First-principles data

Compound & Space group & Case & Theory & Result \\
\hline
MgNa₂O₁₂Si₅ clinopyroxene & - & O-site vacancy (V(O)), site 4g at 0.32 0.02 0.62 & r²SCAN with HSE06 band edges & emission FWHM at 300 K for hole capture in charge state -1 0.82 eV \\
B19 TiPd & Pmma & (101) surface, ending in half a plane of Pd over Pd and, on the other side, ending in half a plane of Pd over Ti & r²SCAN & mean surface excess energy per unit area 2.00 J/m2; mean tensile surface stress averaged over in-plane directions 0.8 N/m \\